| formula | symmetry | case | method | remark | result |
|---|---|---|---|---|---|
| platinum diselenide (PtSe2) | - | sheet, bilayer, parallel stacking, Se above subsurface Se | LDA | - | interlayer binding energy of the bilayer 0.325 J/m² |
| GePt2Si | Pmc21, No. 26 | - | r2SCAN | - | ρ_calc 12.90 g/cm3; average nearest-neighbor distance 2.431 Å; cell length a 3.660 Å; cell length b 6.057 Å; lattice constant c 5.700 Å; mean bond length at the Pt site for 6-fold coordination 2.564 Å |
| molybdenum ditelluride (MoTe2) | - | sheet, bilayer, parallel stacking, Te above a hollow site | LDA | doubtful | electron affinity χ 4.03 eV |
| MoSTe | - | sheet, bilayer, parallel stacking, Te above a hollow site | CHGNet 0.3.0+D3(BJ) (machine-learned potential) | - | interlayer binding energy of the bilayer 0.663 J/m² |